| Crystal | Symmetry | Case | expt. | Functional | Result |
|---|---|---|---|---|---|
| Ba2Ca3Mg2 | Cmmm | - | - | PBEsol | density 2.62 g/cm³; energy above competing phases 44 meV/atom; states at Fermi level 1.12 per eV per atom |
| NaSbO2 | C2/c | - | - | r²SCAN | density 4.75 g/cm³; energy above competing phases 13 meV/atom; cohesive energy 3.94 eV/atom |
| ilmenite-type NaNbO3 | R-3 | no spin | NaNbO3 (perovskite type): density 4.556 g/cm³ (X-ray cell volume) | r²SCAN+rVV10 | density 4.32 g/cm³; cohesive energy 6.06 eV/atom |
| PuGe3 | Pm-3m | - | density 10.07 g/cm³ (AuCu3 type, X-ray) | r²SCAN | density 9.94 g/cm³; energy above competing phases 16 meV/atom; cohesive energy 4.11 eV/atom; states at Fermi level 0.79 per eV per atom |
| Sr3Ni6Sb4As2 | Immm | - | - | r²SCAN | density 6.93 g/cm³; energy above competing phases 25 meV/atom; cohesive energy 3.90 eV/atom; states at Fermi level 0.51 per eV per atom |
| Ba2CoF6 | I4/mmm | - | - | r²SCAN+U | density 5.46 g/cm³; energy above competing phases 7 meV/atom |
| CaHg3 | P6_3/mmc | - | - | r²SCAN+rVV10 | density 11.19 g/cm³; energy above competing phases -29 meV/atom; cohesive energy 1.57 eV/atom; states at Fermi level 0.40 per eV per atom |
| RuTeSe | P2_13 | - | - | r²SCAN | density 8.51 g/cm³; energy above competing phases 16 meV/atom; cohesive energy 4.14 eV/atom |
| YZr2Pd9 | P4/mmm | - | - | r²SCAN | density 10.41 g/cm³; energy above competing phases -3 meV/atom; cohesive energy 5.24 eV/atom; states at Fermi level 0.11 per eV per atom |
| Sn2O(CN2) | Pccn | - | - | r²SCAN+rVV10 | density 4.96 g/cm³; energy above competing phases 65 meV/atom; cohesive energy 4.95 eV/atom |
| Mn2Al | I4/mmm | - | - | r²SCAN | density 5.61 g/cm³; energy above competing phases 39 meV/atom; cohesive energy 3.54 eV/atom; states at Fermi level 0.76 per eV per atom |
| Ni4TiGeO8 | F-43m | - | - | r²SCAN+U | density 5.62 g/cm³; energy above competing phases 2 meV/atom |
| TlInS2-III | - | - | - | r²SCAN+rVV10 | density 6.71 g/cm³; energy above competing phases -32 meV/atom; cohesive energy 3.49 eV/atom |
| CaAs2O6 | P6_3/mcm | - | - | r²SCAN | density 4.57 g/cm³; cohesive energy 4.69 eV/atom |
| ScTaC | Pmmn | - | - | r²SCAN+rVV10 | density 8.61 g/cm³; energy above competing phases 11 meV/atom; cohesive energy 7.40 eV/atom; states at Fermi level 0.31 per eV per atom |
| YZrZn17 | R3m | - | - | r²SCAN | density 7.50 g/cm³; energy above competing phases 3 meV/atom; cohesive energy 2.07 eV/atom; states at Fermi level 0.18 per eV per atom |